Ru(0001) on YAlO3(100) (orthorhombic perovskite structure); r²SCAN+rVV10; equilibrium interfacial distance d0: 2.07 Å
1L-LaOBr/1L-PtSeTe; r²SCAN+rVV10; binding energy Eb: 11.3 meV Å⁻²; interlayer distance d: 3.64 Å; interfacial dipole shift: -0.113 eV
Pmmn Cu₃Sn(001)/I4/mmm Ba₂ZrO₄(001); r²SCAN+rVV10 with HSE06 band edges (remark: this method failed a lab check: a barrier's change between two metals on one substrate); electron barrier height: 1.24 eV; hole barrier height: 3.37 eV
Tl(0001) deposited on C-terminated W₂C(110); r²SCAN+rVV10; separation work: 1.38 J/m2; work of adhesion (limited to the metal's work of cohesion): 0.938 J/m2; θc: 0 degrees; equilibrium interfacial distance d0: 2.25 Å
BFeW (001) surface [Pnma]; r2SCAN; surface energy: 3.25 J/m2
zincblende gallium bismuthide (210) surface; r²SCAN+rVV10; surface energy: 0.61 J/m2
1L-In2Se3-down/1L-phosphorene; r²SCAN+rVV10 with HSE06 band edges; conduction band lineup (top layer measured from the bottom layer): -0.162 eV
R-3m RbYS₂(0001) on top of F-43m GaAs(111)B; r²SCAN+rVV10; ideal work of separation (W_sep): 0.614 J/m2; shortest film–substrate distance: 2.23 Å; interface dipole (ID): -5.05 eV
P6₃/mmc MoTe₂(0001) covered by R-3m Cs₂O(0001); r²SCAN+rVV10 with HSE06 band edges; valence band lineup (film measured from the substrate): 0.500 eV; conduction band lineup (film measured from the substrate): 1.56 eV
I4/mmm XeF₂(101) on top of P2₁/c ZrO₂(111); r²SCAN+rVV10; ideal work of separation (W_sep): 0.761 J/m2; shortest film–substrate distance: 2.02 Å; interface dipole (ID): 0.116 eV
C2/m NbAs2(001) on R-3m Ba3P2O8(0001); r²SCAN+rVV10 with HSE06 band edges (remark: this method failed a lab check: a barrier's change between two metals on one substrate); electron barrier height: 2.03 eV; hole barrier height: 5.03 eV
1L-CaI₂/1L-WTeS; r²SCAN+rVV10 with HSE06 band edges; conduction band lineup (top layer measured from the bottom layer): 1.95 eV
P-62m Pd2Si(0001) on P63/mmc WS2(0001); r²SCAN+rVV10 (remark: this method failed a lab check: work of separation); ideal work of separation (W_sep): 1.02 J/m2
P42/mnm TiO2(100) on Fm-3m BaO(100); r²SCAN+rVV10; ideal work of separation (W_sep): 0.477 J/m2; shortest film–substrate distance: 2.84 Å; interface dipole (ID): 1.95 eV
Pnma YScO₃(100) on top of Fm-3m NaCl(110); r²SCAN+rVV10; ideal work of separation (W_sep): 0.929 J/m2; shortest film–substrate distance: 2.17 Å; interface dipole (ID): 0.836 eV
Fm-3m NaF(100) on top of F-43m CdTe(100); r²SCAN+rVV10; ideal work of separation (W_sep): 0.312 J/m2; shortest film–substrate distance: 2.38 Å; interface dipole (ID): -1.36 eV